SevenNet-l3i5 (machine-learned potential) gives a neutral Mn vacancy in Sc2MnGeTe5 (P3m1) (36-atom cell, from the pure elements) (remark: doubtful: it includes the strain energy of another functional's geometry) a formation enthalpy of -0.5 eV. DFT (PBE) predicts that CuAu-ordered GaAs0.5P0.5 (P-4m2) has a Hill shear modulus of 45.64 GPa, an E_Hill of 112.0 GPa, a highest Γ-point phonon frequency of the simulation cell of 331.5 cm⁻¹, a mixing enthalpy with respect to F-43m GaAs and F-43m GaP of 9.504 meV atom⁻¹, a ν (Hill average) of 0.227 and a polycrystalline longitudinal elastic wave velocity vl of 5.311 km/s. DFT (PBE) gives the (0001) surface of hexagonal WSi2 (P6422) (11.1-Å-thick slab) a γ_surf of 1.9 J m-2. DFT (PBEsol) gives the (100) surface of CuSbS2 (Pnma) (15.0-Å-thick slab) a mean distance to the closest neighbouring atom of 2.329 Å, a height difference between the highest and lowest nuclei in the film of 13.80 Å and a shortest interatomic distance d_min of 2.175 Å. HSE03 predicts that the (111) surface of cuprite (Cu2O) (9.8-Å-thick slab) has a calculated band gap Eg of 1.6 eV. As measured, bulk Cu2O (Pn-3m) has a band gap of 2.1 eV (298 K). DFT (LDA) predicts that a sheet of CdI2-type MgI2 (P-3m1) (2L) has an electron affinity χ of 2.9 eV. DFT (LDA) gives Cu6Br5Cl (P31m) an E_form of -0.4 eV atom⁻¹. HSE06@PBE gives a sheet of ordered GaSe0.75S0.25 (Cm) (4L) (remark: doubtful) an electron affinity χ of 3.4 eV.